When Ti2TaPd3Si3 (Amm2) is calculated with r²SCAN, the D(E) averaged from about 0.4 eV below to about 0.4 eV above E_F is 0.516 states/eV per atom.
We ran GGA-PBEsol on a freestanding sheet of Y2C2IBr and found that its D(E) averaged from about 0.4 eV below to about 0.4 eV above E_F is 0.269 states/eV per atom.